DFT results

Q: What does HSE06-D3(BJ)//r²SCAN+rVV10 give for the reaction O-H* + Hf(NO3)4 → O-Hf(NO3)3* + HNO3 at a full inhibitor layer of bis(dimethylamino)dimethylsilane (bound by SiMe2(NMe2)2 + H* → SiC4H12N* + C2H7N; 2.1 per nm²), less one molecule per cell, on amorphous SiO2 with 4.1 OH per nm² (1.45 nm² cell) (remark: not checked against measurements; one patch of a glass that a learned potential made; the reference layer relaxed to a lower form; the slab has a lower form)?
A: The apparent barrier (transition state vs. separated reactants) is -0.49 eV, the activation energy from the adsorbed state is 0.32 eV, the increase in TS energy caused by the inhibitor, relative to the uninhibited surface, each at its best site is -0.14 eV, the reaction energy from the separated reactants to the adsorbed products is -0.50 eV and the reaction energy including product desorption, relative to the separated reactants is -0.08 eV.

Q: What does ωB97M-V//ωB97X-D3(BJ) give for O atom loss from gas-phase VO(NH2)3⁻ to give V(NH2)3⁻ (remark: not checked against measurements; unsure, as CCSD(T) disagrees)?
A: The dissociation energy at 0 K is 6.62 eV.